compound & symmetry & method & result \\
\hline
triclinic Nb3Ba4KS12 & P1 & r²SCAN+rVV10 & volume 30.8 Å³ per atom \\
orthorhombic Ag5AsS4Cl2 & Amm2 & r²SCAN & electronic permittivity by r2SCAN 6.42 \\